CuAg5 (Amm2, No. 38), (010) surface, film 8.4 angstroms in thickness | vdW-DF2 | average DOS within approximately ±0.2 eV of the Fermi level 0.319 states/eV per atom
BaCu2Al, (11-20) film, about 13 Å thick (on the ordered crystal's own axes) | r2SCAN meta-GGA (remark: doubtful) | average DOS within approximately ±0.2 eV of the Fermi level 0.696 states/eV per atom
Ni5Si (Pmmn, No. 59), (001) surface, film 9.8 angstroms in thickness | MS-PBEl | average DOS within approximately ±0.2 eV of the Fermi level 0.836 states/eV per atom | spin polarisation near the Fermi level -37.85 % | maximum atom-resolved spin moment 0.669 μ_B
FePdP (P4/nmm), (100) surface, 5.4 Å film | DFT-LDA | average DOS within approximately ±0.2 eV of the Fermi level 0.924 states/eV per atom | spin polarisation near the Fermi level -39.28 % | maximum atom-resolved spin moment 1.897 μ_B
AlRh4 (I4/m, No. 87), (110) surface, film 12.6 angstroms in thickness | EV93 | average DOS within approximately ±0.2 eV of the Fermi level 1.225 states/eV per atom
V2Ti2C3 (C2/m, No. 12), (001) surface, film 14.8 angstroms in thickness | DFT (PBEsol) (remark: doubtful: the cells may be in different spin or electronic states, so their differences needn't come from the stated change) | average DOS within approximately ±0.2 eV of the Fermi level 0.478 states/eV per atom
TiNbMo (P3m1), (11-20) surface, 4.5 Å film | r2SCAN meta-GGA | average DOS within approximately ±0.2 eV of the Fermi level 1.436 states/eV per atom
Sc5Rh6Ga (Immm), (001) surface, 20.0 Å film | GAM | average DOS within approximately ±0.2 eV of the Fermi level 0.498 states/eV per atom